SiH3–OSiH3 + F⁻ reaction in water (Si–O cleavage, cluster model of HSQ), 3 further explicit waters, etchant at 1 mol/L, associative path | ωB97M-V/SMD//B3LYP-D4 (remark: this method missed its lab check) | electronic energy of the reactant complex relative to the isolated reactants: -19.2 kJ mol⁻¹ | electronic energy of the intermediate adduct with respect to the isolated reactants: -44.3 kJ mol⁻¹ | E_elec(PC) rel. to isolated reactants: -28.3 kJ mol⁻¹
aqueous cleavage of the Si-N bond of Si(NH2)2F-NHSiH3 (a cluster model of silicon nitride) by water (helped by acetic acid), 3 further explicit waters, etchant at 1 mol/L, associative path | ωB97M-V/SMD//B3LYP-D4 (remark: this method missed its lab check) | electronic energy of the reactant complex relative to the isolated reactants: -41.2 kJ mol⁻¹ | Eel(TS1, Si-O formation) − Eel(separated reactants): -40.5 kJ mol⁻¹ | electronic energy of adduct IM1 with respect to the separated reactants: -66.4 kJ mol⁻¹ | electronic energy change from the isolated reactants to transition state 2 (hydrogen transfer): -58.7 kJ mol⁻¹ | electronic energy of the second intermediate (adduct) relative to the isolated reactants: -101.7 kJ mol⁻¹ | electronic energy of the third transition state (hydrogen transfer) with respect to the separated reactants: -70.9 kJ mol⁻¹